According to HSE, substitutional nickel on the magnesium site in rock-salt magnesium oxide (most stable geometry for each charge state) (remark: the supercell may bias an open shell's anisotropy; not checked against measurements) has an ε(+1/0) − E_VBM at ΔV/V = -1.5% (hydrostatic) of 1.036 eV, an ε(+1/0) − E_VBM at ΔV/V = +1.5% (hydrostatic) of 0.993 eV, an ε(+1/0) − E_VBM at -2% (001) biaxial strain, lowest-energy orientation of 1.098 eV, an ε(+1/0) − E_VBM at +2% (001) biaxial strain, lowest-energy orientation of 0.999 eV, a thermodynamic transition level (+1/0) relative to the valence band maximum, uniaxial stress along [110] giving -1% strain, energetically preferred orientation of 1.011 eV and a thermodynamic transition level (+1/0) relative to the valence band maximum, uniaxial stress along [110] giving +1% strain, energetically preferred orientation of 0.970 eV.

At the B3LYP-D4/C-PCM with 12 explicit outer waters level, aqueous [Cd(C6H4O2)2(H2O)2]²⁻ (octahedral, singlet, ligand bound by 4 phenolic O; ligand, in any protonation state: catecholate) shows a mean Cd–O bond length to the ligand's phenol group of 2.278 Å, an average Cd–OH₂ bond length of 2.521 Å, a nHB donated to outer-shell waters of 3 and a total number of HBs accepted from the outer solvating waters of 9.

At the GGA-PBEsol level, a cluster of 6 antimony atoms on a (0001)-oriented 4H-SiC substrate passivated with one H per uppermost Si atom (most stable configuration found, no reaction with the surface) (remark: the same calculation in r2SCAN+rVV10 missed its lab check) shows an average energy per atom needed to remove all atoms of the cluster from the surface to vacuum as free atoms of 2.61 eV, an E_frag (4 + 2 atoms, fragments adsorbed) of 1.49 eV and an E_frag (3 + 3 atoms, fragments adsorbed) of 3.15 eV.

At the PBEsol ΔSCF on HSE06 geometries level, an O atom (bonded to 2 Si at 1.61 to 1.63 Å with an angle of 147°; 3.1 Å from the defect's centre; 1.0 Å into the Si from the interface) at a Si dangling bond (backed by three Si, a model of the Pb1 centre) with B in place of the Si (charge 0; 1.1 Å into the Si from the interface) in a stack of SiO2 on Si(001) (remark: atoms' shifts narrowly missed their lab check; one small model of the interface) shows an O 1s core-level shift relative to the same atom in the defect-free structure of -0.19 eV, an initial-state component of the O 1s CLS vs. the same atom in the defect-free cell of -0.14 eV and a final-state (screening) contribution to the O 1s binding energy shift relative to the same atom in the defect-free structure of -0.05 eV.